Simulation summary

Task: estimate the r²SCAN+rVV10 result for monoclinic CrTi3Se6S2 (space group Cm).
Answer: density 4.86 g/cm³, energy above competing phases 26 meV/atom, cohesive energy 4.59 eV/atom and states at Fermi level 0.30 per eV per atom

Q: What does r²SCAN+rVV10 give for triclinic AuTaWTe5 (space group P1)?
A: The net moment is 0.0 μB/atom.